Computed values

Within PET-OMat-S+D3(BJ) (machine-learned potential), InGa3Sb4 (space group P-43m) is found to have a bulk modulus of 47 GPa.

Within PET-OMat-S (machine-learned potential), Cd1 La4 Ni1 O4 (space group Cmmm, no. 65) is found to have a volume of 22.0 Å³ per atom.

Hf3Zr5S4 (space group Cm) was studied in PET-OMat-S (machine-learned potential), where its energy of formation equals -1.06 eV per atom.

Within SevenNet-0 (machine-learned potential), Al1 Co2 Fe1 (space group Fm-3m, no. 225) (+1.5% uniaxial strain along [111]) is found to have a lowest optical phonon at the zone centre (negative if imaginary) of 175.0 cm⁻¹.

Within HSE12s+SOC, Nb4Se3S (space group P-6m2) (at 5 GPa) is found to have a calculated band gap of 0.00 eV.

As measured, unstrained Ga2O3 (α (corundum), R-3c) has a smallest direct gap of 5.3 eV. α-gallium oxide (-2.4% biaxial strain in the (10-10) plane) was studied in HISS, where its calculated smallest direct gap equals 6.254 eV.

ordered PbSe0.25Te0.75 (space group Cmmm, no. 65) was studied in HSE06 hybrid DFT, where its volume equals 33.3 Å³ per atom.

Within DFT (PBEsol), Sr2CuO3 (distrontium cuprate) (space group Immm, no. 71) (-2% biaxial strain in the (010) plane) (remark: without LO-TO splitting) is found to have a top optical phonon of 530 cm⁻¹.

Bi1 Lu1 O4 (space group C2/c, no. 15) was studied in HSE06 hybrid DFT, where its calculated smallest direct gap equals 2.341 eV.

Within WC, double perovskite strontium aluminum tantalate is found to have an energy of formation of -3.16 eV per atom.

Al2 In3 N4 Sb1 (space group Imm2, no. 44) was studied in r2SCAN meta-GGA, where its density equals 5.408 g/cm³, its mean distance to the nearest neighbour equals 2.082 Å, its lattice constant a equals 3.260 Å, its lattice constant b equals 3.349 Å, its lattice constant c equals 32.41 Å and its mean distance from the N site to its 4 nearest neighbours equals 2.066 Å.

Ti4Bi2SbAs5 (space group Pm) was studied in BEEF-vdW, where its volume equals 19.8 Å³ per atom.

CaPdAl6 (space group P4/mmm) was studied in MS-PBEl, where its volume equals 19.6 Å³ per atom.

Al2 Cu3 O6 Sc1 (space group C2/m, no. 12) was studied in HLE16, where its mean electron mass equals 0.64 electron masses.

Within MACE-MPA-0 (machine-learned potential), Pb3 S5 Se1 Sn3 (space group Cm, no. 8) (+1.5% biaxial strain in the (100) plane) (remark: without LO-TO splitting) is found to have a top optical phonon of 224 cm⁻¹.

Within DFT (PBEsol), Br5 Ca1 Cl1 Mg1 Tl2 (space group P1, no. 1) is found to have a transverse speed of sound in a polycrystal of 1.216 km/s and an elastic Debye temperature of 130.6 K.

Ag1 Ba2 Cu3 O4 (space group C2/m, no. 12) (at 3 GPa) was studied in r2SCAN meta-GGA, where its volume equals 16.3 Å³ per atom.

Ba1 Ca2 Si2 Sr1 (space group Pmn2_1, no. 31) was studied in SevenNet-l3i5+D3(BJ) (machine-learned potential), where its lowest optical phonon at the zone centre (negative if imaginary) equals 50.97 cm⁻¹.

Within PET-OMAD-S (machine-learned potential), ordered Si0.5Sn0.5 (space group P-6m2, no. 187) is found to have a volume of 26.8 Å³ per atom.

Ge1 Na2 Pb1 Se2 Te2 (space group Fmm2, no. 42) was studied in r²SCAN+rVV10, where its hole mass (harmonic mean over directions) equals 0.422 m_e and its energy of mixing from Na2PbGeSe4 and Na2PbGeTe4 in the Cm structure equals -1.062 meV/atom.

FeGe2 (space group I4/mcm) was studied in HSE06 hybrid DFT, where its net moment equals 0.72 μB per atom.

Within r2SCAN meta-GGA, Au1 Pt5 (space group P4/mmm, no. 123) is found to have a resistivity at 300 K of 14.5 μΩ cm.

Within PET-OMAD-S (machine-learned potential), Pb2 S1 Se2 Sn2 Te1 (space group Cm, no. 8) (-1.6% uniaxial strain along [010]) is found to have a volume of 27.7 Å³ per atom.

Al2 N1 P1 (space group Pmc2_1, no. 26) (-3% biaxial strain in the (010) plane) was studied in HSE06 hybrid DFT, where its calculated smallest direct gap equals 1.378 eV.